Computed values

monoclinic C₁₆H₈N₆ [P2₁/c, No. 14] was studied in r²SCAN+rVV10, where its average Bader volume per C atom equals 10.3 Å^3, its average Bader volume per H atom equals 6.0 Å^3 and its average Bader volume per N atom equals 16.7 Å^3.
monoclinic Cu₃F₁₂NiRb₂ [C2, No. 5] was studied in r²SCAN+U, where its average Bader volume per Rb atom equals 29.2 Å^3, its average Bader volume per Cu atom equals 7.5 Å^3, its average Bader volume per Ni atom equals 8.5 Å^3 and its average Bader volume per F atom equals 14.1 Å^3.
tetragonal Ag₃Ba₂In₄Mg [P4̄m2, No. 115] was studied in r2SCAN, where its average Bader volume per Ba atom equals 28.9 Å^3, its average Bader volume per Mg atom equals 9.7 Å^3, its average Bader volume per Ag atom equals 27.7 Å^3 and its average Bader volume per In atom equals 31.1 Å^3.
La2TiPd9 [P4/mmm] was studied in r2SCAN, where its average Bader volume per La atom equals 17.9 Å^3, its average Bader volume per Ti atom equals 9.9 Å^3 and its average Bader volume per Pd atom equals 17.9 Å^3.